We ran r²SCAN+rVV10 on trigonal GdO (gadolinium(II) oxide) (P-3m1) (remark: the magnetic order is undecided) and found that its maximum local magnetic moment is 7.55 Bohr magnetons, its μ0M is 0.00 T, its abs(P(EF)) is 0.00 % and its min(E_non-FM) − EFM is -3 meV per magnetic atom.
We ran r²SCAN+rVV10 on hexagonal GaAl4N5 (P6_3mc) and found that its net magnetization is 0.00 μ_B/atom.